First-principles data

Compound & Symmetry & Method & Phonon-limited resistivity at 300 K [μΩ cm] & experimental value \\
\hline
tetragonal Ag2 Li2 Sr1 & I4/mmm, No. 139 & DFT (PBEsol) & 12 & - \\
trigonal Sb1 Te2 & P-3m1, No. 164 & r2SCAN meta-GGA & 66 & - \\
hexagonal B1 Cl1 Zr2 & P63/mmc, No. 194 & DFT (PBEsol) & 23 & - \\
tetragonal Co4 Pa3 Sn4 Th1 & I-42m, No. 121 & DFT (PBEsol) & 190 & - \\
delta-AuSn & - & DFT (PBEsol) & 11 & resistivity = 8 μΩ cm (298 K) \\
trigonal Al1 La1 Si2 & P-3m1, No. 164 & DFT (PBEsol) & 26 & - \\
tetragonal Ni1 Pt2 Zr1 & P4/mmm, No. 123 & r2SCAN meta-GGA & 13 & - \\
tetragonal Ca1 N1 Ni1 Si1 & P4/nmm, No. 129 & r2SCAN meta-GGA & 27 & - \\